DFT results

HSE06 on r²SCAN geometries run on amorphous In-Ga-Zn oxide (In:Ga:Zn = 1:1:2), O atom (bonded to 1 Ga and 2 Zn; 3.42 Å from the defect) at an O vacancy holding one H (charge -1; as H on metal; the missing O was bonded to 1 In, 1 Ga and 2 Zn; nearest metals In at 2.0 Å, Zn at 2.0 Å, Zn at 2.1 Å, Ga at 2.2 Å and Zn at 3.4 Å) (remark: such values missed their lab check; a learned potential made the glass; metals trap two of the electrons, and in HSE06 such forms are almost never as stable as charge +1) finished: C_Q(¹⁷O) = 4.67 MHz
LAK on r²SCAN geometries run on amorphous Ga-Zn-O with Ga:Zn = 1:1, O atom (bonded to 2 Ga and 2 Zn at 1.89 to 2.13 Å), defect-free quenched configuration #6 (remark: such values missed their lab check; a learned potential made the glass) finished: C_Q(¹⁷O) = 2.50 MHz
LAK on r²SCAN geometries run on a-In–Ga–Zn–O with cation ratio In:Ga:Zn = 1:2:1, O atom (bonded to 3 Ga; 3.26 Å from the defect) at interstitial H (charge -1; as a hydroxyl; nearest metals Ga at 2.4 Å, Ga at 2.5 Å, In at 3.1 Å, Ga at 3.3 Å and Ga at 3.3 Å) (remark: such values missed their lab check; a learned potential made the glass; metals trap two of the electrons, and in HSE06 such forms are almost never as stable as charge +1; includes a lasting rearrangement of the glass) finished: C_Q(¹⁷O) = 5.49 MHz
LAK on r²SCAN geometries run on a-In–Ga–Zn–O with cation ratio In:Ga:Zn = 4:1:1, O atom (bonded to 3 In; 3.95 Å from the defect) at an O vacancy with one H 4.0 Å away (charge -1; as H on metal; the missing O was bonded to 4 In; the metals nearest to the vacant site are In at 1.7 Å, In at 1.9 Å, In at 2.0 Å, Zn at 3.7 Å and Ga at 3.8 Å) (remark: such values missed their lab check; a learned potential made the glass; metals trap two of the electrons, and in HSE06 such forms are almost never as stable as charge +1) finished: C_Q(¹⁷O) = 4.13 MHz
r²SCAN with semicore states run on amorphous In-Ga-O with In:Ga = 1:2, O atom (bonded to 1 In and 2 Ga at 1.88 to 2.11 Å), defect-free quenched configuration #5 (remark: such values missed their lab check; a learned potential made the glass) finished: C_Q(¹⁷O) = 4.44 MHz
r2SCAN run on amorphous In-Ga-Zn oxide (In:Ga:Zn = 2:3:1), O atom (bonded to 1 In and 2 Ga; 3.70 Å from the defect) at interstitial H (charge -1; as a hydroxyl; nearest metals Ga at 2.3 Å, Ga at 2.4 Å, In at 2.7 Å, In at 2.8 Å and In at 3.0 Å) (remark: such values missed their lab check; a learned potential made the glass; metals trap two of the electrons, and in HSE06 such forms are almost never as stable as charge +1; includes a lasting rearrangement of the glass) finished: C_Q(¹⁷O) = 4.36 MHz, quadrupolar asymmetry = 0.51
LAK on r²SCAN geometries run on amorphous In-Zn-O with In:Zn = 1:3, O atom (bonded to 2 In and 1 Zn; 3.68 Å from the defect) at interstitial H (charge -1; as a hydroxyl; nearest metals Zn at 2.3 Å, Zn at 2.5 Å, Zn at 2.7 Å, In at 2.7 Å and In at 2.7 Å) (remark: such values missed their lab check; a learned potential made the glass; it may ionize in a larger cell; metals trap two of the electrons, and in HSE06 such forms are almost never as stable as charge +1) finished: C_Q(¹⁷O) = 3.63 MHz
r2SCAN run on amorphous In-Zn-O with In:Zn = 2:1, O atom (bonded to 3 In; 3.39 Å from the defect) at an O vacancy holding one H (charge +1; as H on metal; the missing O was bonded to 4 In; nearest metals In at 1.9 Å, In at 2.4 Å, In at 2.4 Å, In at 2.8 Å and Zn at 3.5 Å) (remark: such values missed their lab check; a learned potential made the glass) finished: C_Q(¹⁷O) = 5.42 MHz, quadrupolar asymmetry = 0.41
LAK on r²SCAN geometries run on a-Ga2O3, O atom (bonded to 3 Ga; 2.53 Å from the defect) at an O vacancy with one H 2.5 Å away (charge -1; as H on metal; the missing O was bonded to 3 Ga; the metals nearest to the vacant site are Ga at 1.1 Å, Ga at 1.6 Å, Ga at 2.5 Å, Ga at 3.1 Å and Ga at 3.4 Å) (remark: such values missed their lab check; a learned potential made the glass; metals trap two of the electrons) finished: C_Q(¹⁷O) = 5.04 MHz
r2SCAN run on amorphous Ga-Zn oxide (Ga:Zn = 1:2), O atom (bonded to 2 Ga and 1 Zn; 3.99 Å from the defect) at an O vacancy holding two H (charge +2; as one H on metal and a hydroxyl; the missing O was bonded to 2 Ga and 1 Zn; nearest metals Ga at 1.9 Å, Ga at 1.9 Å, Ga at 2.9 Å, Zn at 3.0 Å and Zn at 3.3 Å) (remark: such values missed their lab check; a learned potential made the glass; the sign means little, as η is near 1) finished: C_Q(¹⁷O) = 4.78 MHz, quadrupolar asymmetry = 0.97
LAK on r²SCAN geometries run on amorphous In-Ga-O with In:Ga = 1:5, O atom (bonded to 1 In and 3 Ga; 2.82 Å from the defect) at an O vacancy holding one H (charge +1; as H on metal; the missing O was bonded to 3 Ga; nearest metals Ga at 2.0 Å, Ga at 2.1 Å, Ga at 2.2 Å, In at 3.5 Å and In at 3.7 Å) (remark: such values missed their lab check; a learned potential made the glass; the sign means little, as η is near 1) finished: C_Q(¹⁷O) = -2.57 MHz
HSE06 on r²SCAN geometries run on amorphous Ga-Zn-O with Ga:Zn = 5:1, O atom (bonded to 3 Ga; 2.89 Å from the defect) at an O vacancy (charge 0; the missing O was bonded to 3 Ga; nearest metals Ga at 1.5 Å, Ga at 1.6 Å, Ga at 2.1 Å, Ga at 3.6 Å and Ga at 3.7 Å) (remark: such values missed their lab check; a learned potential made the glass) finished: C_Q(¹⁷O) = 5.26 MHz
LAK on r²SCAN geometries run on a-In–Ga–Zn–O with cation ratio In:Ga:Zn = 2:1:1, O atom (bonded to 1 In, 1 Ga and 2 Zn; to 1 In, 1 Ga and 1 Zn without the defect; 2.65 Å from the defect) at an O vacancy with one H 2.2 Å away (charge -1; as H on metal; the missing O was bonded to 1 In and 2 Ga; the metals nearest to the vacant site are Ga at 1.0 Å, Ga at 1.8 Å, In at 2.7 Å, In at 3.0 Å and Zn at 3.4 Å) (remark: such values missed their lab check; a learned potential made the glass; metals trap two of the electrons, and in HSE06 such forms are almost never as stable as charge +1) finished: C_Q(¹⁷O) = 2.57 MHz
HSE06 on r²SCAN geometries run on a-In–Ga–Zn–O with cation ratio In:Ga:Zn = 2:1:3, O atom (bonded to 4 Zn; 2.91 Å from the defect) at an O vacancy (charge 0; the missing O was bonded to 1 In, 1 Ga and 2 Zn; nearest metals Zn at 1.6 Å, Zn at 1.6 Å, In at 2.0 Å, Ga at 2.3 Å and Zn at 3.3 Å) (remark: such values missed their lab check; a learned potential made the glass) finished: C_Q(¹⁷O) = -2.30 MHz
HSE06 on r²SCAN geometries run on a-In–Ga–Zn–O with cation ratio In:Ga:Zn = 3:2:1, O atom (bonded to 2 In and 2 Ga; 2.39 Å from the defect) at interstitial H (charge -1; as H on metal; nearest metals In at 1.8 Å, In at 1.9 Å, Zn at 3.0 Å, In at 3.2 Å and Ga at 3.2 Å) (remark: such values missed their lab check; a learned potential made the glass; usually not the lowest form at this charge; includes a lasting rearrangement of the glass) finished: C_Q(¹⁷O) = -2.61 MHz
HSE06 on r²SCAN geometries run on a-In2O3, O atom (bonded to 4 In; 3.54 Å from the defect) at an O vacancy holding one H (charge +1; as H on metal; the missing O was bonded to 4 In; nearest metals In at 2.0 Å, In at 2.3 Å, In at 2.4 Å, In at 2.8 Å and In at 4.0 Å) (remark: such values missed their lab check; a learned potential made the glass) finished: C_Q(¹⁷O) = 2.33 MHz